Calculated properties

Q: What does PBEsol give for Mn5Ga2Si (space group I4/mmm) (remark: doubtful)?
A: The total magnetic moment per atom is 0.0 μB per atom.

Task: estimate the r2SCAN+rVV10 result for chromium sulfide chloride (CrSCl) (space group No. 59).
Answer: total magnetic moment per atom 1.0 μB per atom